{"formula": "paraelectric Nb₂Bi₂PbO₉", "xc": "DFT (r2SCAN)", "conduction-band density of states effective mass [m_0]": 1.64, "electron effective mass in the lightest direction [m_0]": 0.32, "vertical energy gap from the conduction band edge to the next band up [eV]": 0.00, "hole density-of-states effective mass [m_0]": 2.49, "smallest principal effective mass of holes [m_0]": 0.58, "splitting between the top two valence bands at the VBM [eV]": 0.74}